- Sc2YAlSi4O14 [C2]: GGA-PBE formation energy -3.06 eV/atom